With r2SCAN+rVV10, we obtain for a substitutional germanium impurity at the selenium site in orthorhombic Sb₂Se₃ (on the 4c site with 3 Sb neighbours at a mean 2.87 Å) a Q_Bader(Ge), q = +4 of 0.65 e, a Q_Bader(Ge), q = +2 of 0.39 e, a Q_Bader(Ge), q = 0 of 0.10 e and a Q_Bader(Ge), q = -2 of -0.27 e.
Calculations on a substitutional germanium impurity at the titanium site in rhombohedral BaTiO₃ with r²SCAN (remark: this charge state isn't settled) yield a Q_Bader(Ge), q = +2 of 2.52 e.
Calculations on a substitutional germanium impurity at the bismuth site in BiSbTe₃ (P2/m) (an ordered alloy) with r2SCAN+rVV10 yield a Q_Bader(Ge), q = -1 of 0.43 e.